First-principles data

Crystal & System & Functional & Remark & Nuclear quadrupole coupling constant C_Q of ¹⁷O [MHz] \\
\hline
low-density amorphous structure of InGaZnO$_{4}$ at 5.24 grams per cubic centimetre & O atom (bonded to 2 Ga and 1 Zn; 2.84 Å from the defect) at interstitial H (charge -1; as H on metal; nearest metals Zn at 1.6 Å, In at 2.0 Å, Ga at 2.9 Å, Ga at 3.1 Å and In at 3.3 Å) & LAK on r²SCAN geometries & such values missed their lab check; a learned potential made the glass; usually not the lowest form at this charge & 4.27 \\